Simulation summary

formula, case, theory, remark, result
aqueous-phase reaction Zr(OH)3-OZr(OH)3 + H2C2O4 breaking the Zr-O bond (cluster model of ZrO2), "3 further explicit waters, etchant at 1 mol/L, a second alternative to the lowest path found, a path on which the metal first binds the new group", LC-ωPBE-D3(BJ)/SMD//B3LYP-D4, "this method missed its lab check; the vibrations don't confirm a saddle; the metal has fewer neighbors than in many solids, so may react far more easily than its film; the metal may hold too few waters; ωB97M-V's barriers on metals are below measured ones; forms with a further bridge, which can be much lower, were left out", Gibbs energy barrier at 25 °C (largest rise from the reactants or any minimum reached first) 47.3 kJ/mol
the aqueous cleavage of the Ge-Si bond of Ge(SiH3)3-SiH3 (a cluster model of SiGe) by OH⁻ with N(CH3)4⁺, "3 further explicit waters, etchant at 1 mol/L, its parts already together, direct path with no adduct", r2SCAN-D4/SMD//B3LYP-D4, this method missed its lab check; ωB97M-V's barriers for Ge and SiGe are far above those from measured etch rates, "Gibbs energy barrier at 25 °C (largest rise from the reactants or any minimum reached first) 119.9 kJ/mol; log10 of the Eyring rate per bond in s⁻¹ (25 °C, 1 mol/L of preassociated etchant) -8.2"
In–N bond cleavage in In(OH)F(H2O)-NHIn(OH)2(H2O) (a cluster model of InN) by H3PO4 in aqueous solution, "1 M etchant, 3 more waters treated explicitly, bond from the metal to the incoming group forms first", r2SCAN-D4/SMD//B3LYP-D4, "this method missed its lab check; the metal has fewer neighbors than in many solids, so may react far more easily than its film; the metal may hold too few waters; ωB97M-V's barriers on metals are below measured ones; forms with a further bridge, which can be much lower, were left out", "Gibbs energy barrier at 25 °C (largest rise from the reactants or any minimum reached first, even off the path) 73.7 kJ/mol; log10 of the Eyring rate per bond in s⁻¹ (25 °C, 1 mol/L of etchant) -0.1"
the aqueous oxidation of the Ge-Si bond of Ge(SiH3)2(OH)-SiH3 (a cluster model of SiGe) by H2O2 with F⁻, "3 further explicit waters, etchant at 1 mol/L, its parts already together, multistep oxidation", ωB97M-V/SMD//B3LYP-D4, this method missed its lab check; ωB97M-V's barriers for Ge and SiGe are far above those from measured etch rates, "Gibbs energy barrier at 25 °C (largest rise from the reactants or any minimum reached first) 69.5 kJ/mol; log10 of the Eyring rate per bond in s⁻¹ (25 °C, 1 mol/L of preassociated etchant) 0.6"
the aqueous cleavage of the Si-O bond of Si(OH)3-OAl(OH)3⁻ (a cluster model of a silicate of Al) by water (helped by H3PO4), "3 further explicit waters, etchant at 1 mol/L, an alternative to the lowest path found, associative path", ωB97M-V/SMD//B3LYP-D4, "this method missed its lab check; the metal has fewer neighbors than in many solids, so may react far more easily than its film; the metal may hold too few waters; forms with a further bridge, which can be much lower, were left out", Gibbs energy barrier at 25 °C (largest rise from the reactants or any minimum reached first) 76.1 kJ/mol
the aqueous cleavage of the Si-C bond of Si(OSiH3)2(OH)-CH3 (a cluster model of a low-k organosilicate) by H3PO4, "3 further explicit waters, etchant at 1 mol/L, an alternative to the lowest path found, associative path", r2SCAN-D4/SMD//B3LYP-D4, this method missed its lab check, Gibbs energy barrier at 25 °C (largest rise from the reactants or any minimum reached first) 174.7 kJ/mol
"Sb-O bond breaking in the native-oxide cluster model Sb(OH)2-OSb(OH)2 of an III-V compound of Sb, attacked by H3PO4 in aqueous solution", "1 M etchant, 3 more waters treated explicitly, associative channel", r2SCAN-D4/SMD//B3LYP-D4, this method missed its lab check, "Gibbs energy barrier at 25 °C (largest rise from the reactants or any minimum reached first) 18.7 kJ/mol; log10 of the Eyring rate per bond in s⁻¹ (25 °C, 1 mol/L of etchant) 9.5"
wet-etch step in which aqueous OH⁻ breaks the In-P bond of the InP cluster model In(OH)2(H2O)-PH2, "no further explicit waters, etchant at 1 mol/L, hydrolysis", PBE0-D3(BJ)/SMD//B3LYP-D4, "this method missed its lab check; the metal has fewer neighbors than in many solids, so may react far more easily than its film; the metal may hold too few waters; with so few waters the barrier may be far off; ωB97M-V's barriers on metals are below measured ones", "Gibbs energy barrier at 25 °C (largest rise from the reactants or any minimum reached first) 104.2 kJ/mol; log10 of the Eyring rate per bond in s⁻¹ (25 °C, 1 mol/L of etchant) -5.5"
the aqueous cleavage of the Ge-O bond of Ge(GeH3)2(OH)-OGeH3 (a cluster model of germanium's native oxide) by HF, "3 further explicit waters, etchant at 1 mol/L, an alternative to the lowest path found, associative path", r2SCAN-D4/SMD//B3LYP-D4, this method missed its lab check, Gibbs energy barrier at 25 °C (largest rise from the reactants or any minimum reached first) 48.4 kJ/mol
wet-etch step in which aqueous OH⁻ breaks the Al-P bond of the AlP cluster model AlCl2(H2O)-PH2, "extra explicit H2O: 3, etchant: 1 mol/L, reaction type: hydrolysis", DLPNO-CCSD(T)/CBS//B3LYP-D4 plus ωB97M-V/SMD solvation, "this method missed its lab check; a lower path may exist; the metal has fewer neighbors than in many solids, so may react far more easily than its film; the metal may hold too few waters; ωB97M-V's barriers on metals are below measured ones", "Gibbs energy barrier at 25 °C (largest rise from the reactants or any minimum reached first) 51.5 kJ/mol; log10 of the Eyring rate per bond in s⁻¹ (25 °C, 1 mol/L of etchant) 3.8"
aqueous Ge–Ge hydrolysis of the germanium model cluster Ge(GeH3)(OH)2–GeH3, "competing direct path, no adduct formed, not the lowest path found, 2 extra explicit waters, pure water", ωB97M-V/SMD//B3LYP-D4, this method missed its lab check; ωB97M-V's barriers for Ge and SiGe are far above those from measured etch rates, Gibbs energy barrier at 25 °C (largest rise from the reactants or any minimum reached first) 148.1 kJ/mol
silicon oxidation by aqueous H2O2 in the cluster approximation (Si-Si bond of SiH2(SiH3)-SiH3), "4 additional explicit water molecules, 1 M etchant, stepwise oxidation", r2SCAN-D4/SMD//B3LYP-D4, this method missed its lab check, "Gibbs energy barrier at 25 °C (largest rise from the reactants or any minimum reached first) 85.3 kJ/mol; log10 of the Eyring rate per bond in s⁻¹ (25 °C, 1 mol/L of etchant) -2.1"
"etch reaction of Ge(GeH3)2(OH)-GeH3 with N(CH3)4⁺/OH⁻ (germanium cluster model, Ge-Ge bond breaking, aqueous)", "adduct-free direct pathway, 1 M etchant as a preformed complex, 3 added explicit waters", ωB97M-V/C-PCM//B3LYP-D4, this method missed its lab check; ωB97M-V's barriers for Ge and SiGe are far above those from measured etch rates, "Gibbs energy barrier at 25 °C (largest rise from the reactants or any minimum reached first) 76.4 kJ/mol; log10 of the Eyring rate per bond in s⁻¹ (25 °C, 1 mol/L of preassociated etchant) -0.6"
aqueous cleavage of the Si-H bond of SiH(CH3)2-H (a cluster model of hydrogen-rich SiC or SiCO) by water, "3 additional explicit water molecules, pure water, direct pathway without an adduct", DLPNO-CCSD(T)/CBS//B3LYP-D4 plus ωB97M-V/SMD solvation, this method missed its lab check, "Gibbs energy barrier at 25 °C (largest rise from the reactants or any minimum reached first) 164.2 kJ/mol; log10 of the Eyring rate per bond in s⁻¹ (25 °C, in pure water) -16.0"
Si–Si bond scission by OH⁻ in water for the silicon model cluster SiF3–SiH(SiH3)2, "1 M etchant, 3 more waters treated explicitly, associative channel", LC-ωPBE-D3(BJ)/SMD//B3LYP-D4, this method missed its lab check, "Gibbs energy barrier at 25 °C (largest rise from the reactants or any minimum reached first) 70.9 kJ/mol; log10 of the Eyring rate per bond in s⁻¹ (25 °C, 1 mol/L of etchant) 0.4"
aqueous cleavage of the Si-H bond of SiH2(CH3)-H (a cluster model of hydrogen-rich SiC or SiCO) by F⁻, "1 M etchant, 3 more waters treated explicitly, associative channel, distinct from the lowest-lying path found", PBE0-D3(BJ)/SMD//B3LYP-D4, "this method missed its lab check; rough, as a constrained structure stands in for a saddle", Gibbs energy barrier at 25 °C (largest rise from the reactants or any minimum reached first) 108.4 kJ/mol
Ge–Ge oxidation in GeH2(GeH3)–GeH3 (Ge cluster model) by HO2⁻(aq), "no supplementary explicit waters, 1 mol·L⁻¹ etchant, one-step oxidation pathway", LC-ωPBE-D3(BJ)/SMD//B3LYP-D4, this method missed its lab check; with so few waters the barrier may be far off; ωB97M-V's barriers for Ge and SiGe are far above those from measured etch rates, "Gibbs energy barrier at 25 °C (largest rise from the reactants or any minimum reached first) 114.8 kJ/mol; log10 of the Eyring rate per bond in s⁻¹ (25 °C, 1 mol/L of etchant) -7.3"
cleavage of the In–O bond by H2O2 (O–O bond retained) in water for the In(OH)F(H2O)-OIn(OH)2(H2O) cluster model of In2O3, "+3 explicit H₂O, c(etchant) = 1 mol/L, metal first coordinates the entering group, alternative to the most favorable path found", r2SCAN-D4/SMD//B3LYP-D4, "this method missed its lab check; the metal has fewer neighbors than in many solids, so may react far more easily than its film; the metal may hold too few waters; ωB97M-V's barriers on metals are below measured ones; forms with a further bridge, which can be much lower, were left out", Gibbs energy barrier at 25 °C (largest rise from the reactants or any minimum reached first) 46.1 kJ/mol
"the aqueous cleavage of the Ga-O bond of Ga(OH)2(H2O)-OIn(OH)2(H2O) (a cluster model of an oxide of In, Ga, Zn or Sn, such as IGZO or ITO) by H2O2 (keeping its O-O bond)", "3 further explicit waters, etchant at 1 mol/L, a path on which the metal first binds the new group", LC-ωPBE-D3(BJ)/SMD//B3LYP-D4, "this method missed its lab check; the metal has fewer neighbors than in many solids, so may react far more easily than its film; the metal may hold too few waters; ωB97M-V's barriers on metals are below measured ones; forms with a further bridge, which can be much lower, were left out", "Gibbs energy barrier at 25 °C (largest rise from the reactants or any minimum reached first) 42.7 kJ/mol; log10 of the Eyring rate per bond in s⁻¹ (25 °C, 1 mol/L of etchant) 5.3"
aqueous cleavage of the Si-C bond of Si(OH)2F-CH2SiH3 (a cluster model of SiC or SiCO) by OH⁻ with N(CH3)4⁺, "explicit solvation by 3 extra waters, 1 molar etchant in preassociated form, associative channel", r2SCAN-D4/SMD//B3LYP-D4, this method missed its lab check, "Gibbs energy barrier at 25 °C (largest rise from the reactants or any minimum reached first) 115.2 kJ/mol; log10 of the Eyring rate per bond in s⁻¹ (25 °C, 1 mol/L of preassociated etchant) -7.4"
Sn-N bond-breaking reaction in wet etching of an oxidized tin nitride surface (modeled as the cluster SnF3-NHSn(OH)3) by aqueous HF, "1 M etchant, 3 more waters treated explicitly, bond from the metal to the incoming group forms first", LC-ωPBE-D3(BJ)/SMD//B3LYP-D4, "this method missed its lab check; rough, as its top isn't a saddle; the metal has fewer neighbors than in many solids, so may react far more easily than its film; the metal may hold too few waters; ωB97M-V's barriers on metals are below measured ones; forms with a further bridge, which can be much lower, were left out", "Gibbs energy barrier at 25 °C (largest rise from the reactants or any minimum reached first) 101.2 kJ/mol; log10 of the Eyring rate per bond in s⁻¹ (25 °C, 1 mol/L of etchant) -4.9"
"wet-etch step in which water, helped by H3PO4, breaks the Si-Si bond of SiHF-Si on an edge of a ten-atom silicon cluster terminated by H (cluster model of the (100) Si face)", "1 M etchant, 3 more waters treated explicitly, associative channel, distinct from the lowest-lying path found", PBE0-D3(BJ)/SMD//B3LYP-D4, this method missed its lab check, Gibbs energy barrier at 25 °C (largest rise from the reactants or any minimum reached first) 103.1 kJ/mol
aqueous H3PO4 attack breaking the Si-O bond of Si(C6H5)(OH)2-OSiH3 (cluster model of a low-k dielectric film or a silane monolayer), "1 M etchant, 3 more waters treated explicitly, associative channel", PBE0-D3(BJ)/SMD//B3LYP-D4, this method missed its lab check, "Gibbs energy barrier at 25 °C (largest rise from the reactants or any minimum reached first) 67.0 kJ/mol; log10 of the Eyring rate per bond in s⁻¹ (25 °C, 1 mol/L of etchant) 1.1"
acid hydrolysis of the Si–O bond in the low-k organosilicate cluster model Si(OSiH3)2(CH3)-OSiH3 by aqueous H3O⁺, "1 M etchant, 3 more waters treated explicitly, associative channel, distinct from the lowest-lying path found", LC-ωPBE-D3(BJ)/SMD//B3LYP-D4, "this method missed its lab check; probably too high, as the hydronium must stay beside the bond", Gibbs energy barrier at 25 °C (largest rise from the reactants or any minimum reached first) 98.0 kJ/mol
"H2PO4⁻-mediated aqueous-phase cleavage of the Si-O bond at Si(OH)2-O in the ring Si(OH)2O(SiH2O)4, standing for SiO2", "1 M etchant, 3 more waters treated explicitly, associative channel", LC-ωPBE-D3(BJ)/SMD//B3LYP-D4, this method missed its lab check, "Gibbs energy barrier at 25 °C (largest rise from the reactants or any minimum reached first) 44.0 kJ/mol; log10 of the Eyring rate per bond in s⁻¹ (25 °C, 1 mol/L of etchant) 5.1"
Si–Si bond oxidation in Si(OH)3-SiH2F (Si cluster model) by aqueous HO2⁻, "3 additional explicit water molecules, 1 M etchant, stepwise oxidation", DLPNO-CCSD(T)/CBS//B3LYP-D4 plus ωB97M-V/SMD solvation, this method missed its lab check, "Gibbs energy barrier at 25 °C (largest rise from the reactants or any minimum reached first) 22.7 kJ/mol; log10 of the Eyring rate per bond in s⁻¹ (25 °C, 1 mol/L of etchant) 8.8"
wet-etch step in which aqueous OH⁻ breaks the Ta-O bond of the Ta2O5 cluster model TaO(OH)2-OTaO(OH)2, "extra explicit H2O: 4, etchant: 1 mol/L, reaction type: hydrolysis", PBE0-D3(BJ)/SMD//B3LYP-D4, "this method missed its lab check; the metal has fewer neighbors than in many solids, so may react far more easily than its film; the metal may hold too few waters; ωB97M-V's barriers on metals are below measured ones; forms with a further bridge, which can be much lower, were left out", "Gibbs energy barrier at 25 °C (largest rise from the reactants or any minimum reached first) 52.7 kJ/mol; log10 of the Eyring rate per bond in s⁻¹ (25 °C, 1 mol/L of etchant) 3.6"
NH3-assisted hydrolysis of the Si-O bond of Si(OH)3-OH in aqueous solution, "1 M etchant, 3 more waters treated explicitly, associative channel", r2SCAN-D4/SMD//B3LYP-D4, this method missed its lab check, "Gibbs energy barrier at 25 °C (largest rise from the reactants or any minimum reached first) 58.0 kJ/mol; log10 of the Eyring rate per bond in s⁻¹ (25 °C, 1 mol/L of etchant) 2.6"
the aqueous oxidation of the Si-Si bond of SiH2(OH)-SiH3 (a cluster model of silicon) by peracetic acid with HF, "3 further explicit waters, etchant at 1 mol/L, its parts already together, multistep oxidation", ωB97M-V/C-PCM//B3LYP-D4, this method missed its lab check, "Gibbs energy barrier at 25 °C (largest rise from the reactants or any minimum reached first) 90.3 kJ/mol; log10 of the Eyring rate per bond in s⁻¹ (25 °C, 1 mol/L of preassociated etchant) -3.0"
"Si(SiH3)(OH)2-H + F⁻ + NH4⁺ (aq), Si-H bond cleavage (Si cluster)", "explicit solvation by 3 extra waters, 1 molar etchant in preassociated form, associative channel", ωB97M-V/C-PCM//B3LYP-D4, this method missed its lab check, "Gibbs energy barrier at 25 °C (largest rise from the reactants or any minimum reached first) 60.4 kJ/mol; log10 of the Eyring rate per bond in s⁻¹ (25 °C, 1 mol/L of preassociated etchant) 2.2"
cleavage of B-O in B(OH)F-OSi(OH)3 (cluster model for borosilicate glass) by HF2⁻/NH4⁺ in aqueous media, "explicit solvation by 3 extra waters, 1 molar etchant in preassociated form, associative channel", ωB97M-V/C-PCM//B3LYP-D4, "this method missed its lab check; rough, as its top isn't a saddle", "Gibbs energy barrier at 25 °C (largest rise from the reactants or any minimum reached first, even off the path) 49.9 kJ/mol; log10 of the Eyring rate per bond in s⁻¹ (25 °C, 1 mol/L of preassociated etchant) 4.1"
Si-N cleavage reaction in the SiN_x wet etch by aqueous HF (model cluster SiF3-NHSiH3), "1 M etchant, 4 more waters treated explicitly, associative channel", ωB97M-V/C-PCM//B3LYP-D4, this method missed its lab check; ωB97M-V's Si-N barriers are far below those from measured etch rates, "Gibbs energy barrier at 25 °C (largest rise from the reactants or any minimum reached first) 52.2 kJ/mol; log10 of the Eyring rate per bond in s⁻¹ (25 °C, 1 mol/L of etchant) 3.7"